Simulation summary

PBEsol run on Si3GeO8 (R-3) finished: theoretical minimum direct energy gap = 2.868 eV
HSE06 run on CdAuLaSb2 (P3m1) finished: theoretical minimum direct energy gap = 0.580 eV, directional harmonic mean hole mass ⟨1/mh*⟩⁻¹ = 0.099 m_0, shear modulus (VRH average) = 25.95 GPa, polycrystalline Young's modulus (Hill) = 67.21 GPa, stiffness matrix element C11 = 113.5 GPa, stiffness matrix element C12 = 37.09 GPa
r2SCAN run on Ba4SiGeO8 (Pmn2_1), pressurized to 16 GPa finished: theoretical minimum direct energy gap = 5.776 eV
DD-RSH-CAM run on In2AlN3 (Imm2) finished: theoretical minimum direct energy gap = 1.614 eV
optPBE-vdW run on NbLi2SbO6 (R-3), cell parameters taken from Li2NbBiO6 finished: theoretical minimum direct energy gap = 2.572 eV
HISS+SOC run on AgCuTl2Te4 (I-4), on the lattice of AgCuIn2Te4 (remark: doubtful: the gap is so narrow that the bands may be crossed or inverted) finished: theoretical minimum direct energy gap = 0.087 eV
HSE06 run on Ga4SrS7 (C2/c) finished: theoretical minimum direct energy gap = 2.910 eV
mTASK run on Cs2SnHgBr6 (R-3), +2.4% biaxial strain in the (0001) plane finished: theoretical minimum direct energy gap = 1.554 eV